Simulation summary

We ran PBEsol on SrCaHg$_2$ (space group Fm-3m, cubic) and found that its ΔE$_f$ is -0.58 eV/atom.
We ran r2SCAN+rVV10 on Bi2Br3Cl3 (space group P312) and found that its ΔE$_f$ is -1.00 eV/atom.
We ran r2SCAN+rVV10 on Li$_2$BaSrSb$_2$ (space group P6$_3$/mmc, hexagonal) and found that its ΔE$_f$ is -1.12 eV/atom.
When monoclinic GeAs (space group C2/m) is calculated with optB86b-vdW, the ΔE$_f$ is -0.04 eV/atom.
We ran r2SCAN+D4 on Li$_2$BrCl (space group R-3m, rhombohedral) and found that its ΔE$_f$ is -1.92 eV/atom.
We ran r2SCAN on calcium hafnate (CaHfO$_3$) (space group Cmcm, orthorhombic) and found that its ΔE$_f$ is -3.59 eV/atom. In the lab, CaHfO3 (Pnma) shows a formation enthalpy of -433 kcal/mol (298 K).
We ran r2SCAN+rVV10 on In2S3 (space group Fddd) and found that its ΔE$_f$ is -0.75 eV/atom. As measured, In2S3 (I41/amd) has a formation enthalpy of -355.6 kJ/mol (298 K).
When ZnGaTeCl$_3$ (space group C2/m, monoclinic) is calculated with optB86b-vdW, the ΔE$_f$ is -0.99 eV/atom.
We ran r2SCAN+rVV10 on RbBaOF (space group P4/mmm, tetragonal) and found that its ΔE$_f$ is -2.80 eV/atom.
We ran r2SCAN on LuTaC$_2$ (space group R-3m, rhombohedral) and found that its ΔE$_f$ is -0.75 eV/atom.
We ran r2SCAN+rVV10 on ThTe5 (space group P4/mcc) and found that its ΔE$_f$ is -0.57 eV/atom.
When Y(CO$_3$)Cl (space group P-6m2, hexagonal) is calculated with r2SCAN, the ΔE$_f$ is -2.44 eV/atom.
When Ba$_2$O(CN$_2$) (space group R-3m, rhombohedral) is calculated with HSE06+D3, the ΔE$_f$ is -1.48 eV/atom.
We ran r2SCAN on Sb(SO$_4$)Cl (space group Cc, monoclinic) and found that its ΔE$_f$ is -1.31 eV/atom.
When Li2InPb (space group Fm-3m) is calculated with r2SCAN, the ΔE$_f$ is -0.32 eV/atom.
When RbVMoO6 (space group Cc) is calculated with r2SCAN, the ΔE$_f$ is -2.34 eV/atom.